Formula; Space group; System; Theory; off-center displacement of P [Å]
Mo; Im3̄m, no. 229; interstitial carbon atom paired with a substitutional phosphorus atom on the molybdenum site, pair at 2.76 Å in a cell of 108 lattice sites, no bridging host atoms, 5 Mo in the first shell of C; DFT (r2SCAN); 0.39